Relaxed structures from a DFT study of one HF molecule on free-standing graphene with a four-atom hole (one C and its three neighbours)

They can include metastable forms, forms that only their symmetry keeps from distorting, and reference structures, such as a clean host or a free molecule. Many lattices were held, and may come from another functional. Learned potentials proposed many of the starting structures, and made any amorphous part.

A sheet (68 C, 1 F and 1 H atoms, net moment 1 μB), relaxed in r2SCAN+rVV10:
70
Lattice="14.7365 0 0 -7.3683 12.7622 0 0 0 14" pbc="T T F"
C 2.084 1.204 3.995
C 12.649 1.205 3.995
C 4.805 1.39 3.995
C 7.369 1.415 3.995
C 9.931 1.391 3.995
C 3.497 2.018 3.995
C 11.24 2.018 3.995
C -0.871 2.08 3.995
C 0.868 2.078 3.995
C 6.093 2.109 3.995
C 8.643 2.11 3.995
C -1.164 3.491 3.995
C 1.165 3.495 3.995
C 3.608 3.465 3.996
C 6.12 3.532 3.996
C 8.617 3.533 3.995
C 11.129 3.465 3.995
C -2.407 4.204 3.995
C 2.408 4.203 3.996
C 4.874 4.221 3.996
C 9.862 4.221 3.995
C 0.002 4.282 3.996
C 7.369 4.253 3.996
C -2.446 5.648 3.996
C 2.447 5.649 3.996
C 0.001 5.676 3.996
C 4.91 5.673 3.996
C 7.368 5.695 3.996
C 9.827 5.672 3.996
C -3.681 6.381 3.996
C -1.232 6.378 3.996
C 1.234 6.378 3.996
C 3.683 6.381 3.996
C 6.149 6.429 3.996
C 8.588 6.43 3.996
C -3.698 7.818 3.996
C -1.231 7.794 3.996
C 1.234 7.795 3.996
C 3.699 7.818 3.996
C 6.171 7.905 3.996
C 8.566 7.905 3.996
C -2.458 8.503 3.996
C 0.002 8.506 3.996
C 2.461 8.504 3.996
C -4.93 8.575 3.996
C 4.932 8.575 3.996
C 7.369 8.724 3.996
C -2.448 9.921 3.996
C 0.003 9.93 3.996
C 2.452 9.923 3.996
C -4.922 10.006 3.996
C 4.923 10.005 3.996
C 7.367 10.355 3.996
C -3.656 10.618 3.996
C -1.225 10.638 3.996
C 1.228 10.639 3.996
C 3.66 10.619 3.995
C -5.997 10.974 3.996
C 6.002 10.971 3.996
C -3.758 12.021 3.995
C 3.762 12.024 3.994
C -1.251 12.055 3.996
C 1.254 12.056 3.995
C -5.134 12.468 3.995
C 5.131 12.476 3.995
C -2.523 12.743 3.996
C 2.524 12.744 3.995
C 0.001 12.759 3.995
F 4.754 11.809 9.332
H 5.299 11.473 10.006

A sheet (68 C, 1 F and 1 H atoms, net moment 1 μB), relaxed in r2SCAN+rVV10:
70
Lattice="14.7365 0 0 -7.3683 12.7622 0 0 0 14" pbc="T T F"
C 2.092 1.195 5.734
C 12.649 1.194 5.733
C 4.809 1.384 5.734
C 7.373 1.409 5.735
C 9.935 1.384 5.734
C 3.502 2.011 5.735
C 11.243 2.011 5.735
C -0.863 2.073 5.741
C 0.871 2.072 5.737
C 6.097 2.103 5.735
C 8.646 2.104 5.735
C -1.159 3.488 5.747
C 1.167 3.49 5.743
C 3.611 3.459 5.737
C 6.123 3.526 5.736
C 8.621 3.526 5.736
C 11.133 3.459 5.739
C -2.403 4.198 5.744
C 2.411 4.197 5.741
C 4.878 4.215 5.737
C 7.372 4.247 5.736
C 9.867 4.215 5.738
C 0.005 4.277 5.745
C -2.442 5.642 5.744
C 2.45 5.643 5.742
C 0.004 5.672 5.745
C 4.914 5.666 5.738
C 7.372 5.689 5.738
C 9.831 5.666 5.74
C -3.677 6.375 5.742
C -1.227 6.373 5.745
C 1.237 6.373 5.744
C 3.687 6.375 5.74
C 6.153 6.423 5.738
C 8.592 6.424 5.739
C -3.694 7.811 5.741
C -1.227 7.789 5.743
C 1.237 7.79 5.742
C 3.703 7.811 5.739
C 6.175 7.898 5.739
C 8.57 7.898 5.739
C -2.454 8.498 5.742
C 0.006 8.501 5.742
C 2.465 8.498 5.74
C -4.927 8.568 5.74
C 4.936 8.568 5.738
C 7.373 8.717 5.739
C -2.445 9.916 5.739
C 0.006 9.925 5.739
C 2.456 9.917 5.738
C -4.919 10 5.739
C 4.927 9.999 5.737
C 7.371 10.344 5.739
C -3.653 10.613 5.738
C -1.222 10.633 5.738
C 1.232 10.633 5.737
C 3.663 10.613 5.736
C -5.995 10.964 5.738
C 6.007 10.961 5.737
C -3.753 12.016 5.736
C -1.247 12.049 5.736
C 1.257 12.049 5.735
C 3.764 12.018 5.734
C -5.127 12.466 5.736
C 5.132 12.472 5.734
C -2.519 12.737 5.735
C 2.527 12.738 5.734
C 0.005 12.752 5.735
H -0.099 1.086 7.616
F -0.041 0.413 8.267

A sheet (68 C, 1 F and 1 H atoms, net moment 1 μB), relaxed in r2SCAN+rVV10:
70
Lattice="14.7365 0 0 -7.3683 12.7622 0 0 0 14" pbc="T T F"
F -0.07 0.504 5.706
H -0.123 1.144 6.391
C 2.092 1.191 8.292
C 12.649 1.189 8.294
C 4.809 1.379 8.291
C 7.372 1.404 8.291
C 9.934 1.379 8.292
C 3.501 2.006 8.291
C 11.242 2.006 8.291
C -0.863 2.068 8.287
C 0.87 2.067 8.292
C 6.096 2.098 8.291
C 8.646 2.099 8.291
C -1.159 3.483 8.282
C 1.167 3.486 8.287
C 3.611 3.454 8.29
C 6.123 3.521 8.29
C 8.62 3.521 8.29
C 11.133 3.454 8.288
C -2.403 4.193 8.284
C 2.411 4.192 8.287
C 4.877 4.21 8.29
C 7.372 4.242 8.29
C 9.866 4.21 8.288
C 0.005 4.273 8.285
C -2.442 5.637 8.284
C 2.45 5.638 8.287
C 0.004 5.668 8.284
C 4.913 5.661 8.289
C 7.372 5.684 8.289
C 9.831 5.661 8.287
C -3.678 6.37 8.285
C -1.228 6.368 8.284
C 1.237 6.368 8.285
C 3.686 6.37 8.288
C 6.152 6.418 8.288
C 8.591 6.419 8.287
C -3.695 7.807 8.285
C -1.228 7.784 8.285
C 1.236 7.785 8.286
C 3.703 7.807 8.288
C 6.174 7.893 8.288
C 8.57 7.893 8.287
C -2.455 8.493 8.285
C 0.005 8.496 8.286
C 2.464 8.493 8.288
C -4.927 8.563 8.286
C 4.935 8.563 8.288
C 7.372 8.712 8.288
C -2.445 9.911 8.286
C 0.006 9.92 8.287
C 2.455 9.912 8.289
C -4.92 9.995 8.286
C 4.927 9.994 8.29
C 7.37 10.339 8.287
C -3.653 10.608 8.287
C -1.222 10.628 8.287
C 1.231 10.628 8.289
C 3.663 10.608 8.29
C -5.996 10.958 8.287
C 6.006 10.956 8.29
C -3.754 12.011 8.288
C -1.248 12.044 8.289
C 1.256 12.044 8.29
C 3.763 12.013 8.292
C -5.127 12.462 8.289
C 5.132 12.467 8.293
C -2.519 12.733 8.29
C 0.004 12.747 8.29
C 2.526 12.733 8.292
